amorphous SiO<sub>2</sub> surface with an OH density of 4.1 nm⁻², reaction O-H* + HfCp(NMe2)3 → O-Hf(C5H5)(NMe2)2* + HNMe2 (HfCp(NMe2)3 = (cyclopentadienyl)tris(dimethylamido)hafnium) at a full inhibitor layer of benzotriazole (bound by benzotriazole + OH* → C6H4N3* + H2O; 2.1 per nm²), 1.45 nm² supercell, gas pressure 10 Pa / transition-state theory on rev-vdW-DF2//r2SCAN+rVV10 (remark: not checked against measurements; from a constrained structure, not a true saddle; one patch of a glass that a learned potential made; the slab has a lower form; the top may be a constrained point on the way into the layer; with estimated vibrations) / log10 of the net rate per site in s⁻¹ at 150 °C, ignoring competing reactions 1.0 / log10 of the net rate per site in s⁻¹ at 250 °C, ignoring competing reactions 0.2 / log10 of the net rate per site in s⁻¹ at 350 °C, ignoring competing reactions -0.3